GW (G0W0@PBE) predicts that gamma-CuI has a theoretical band gap of 2.1 eV. Measurements on it find a band gap of 3.06 eV (sphalerite, 298 K).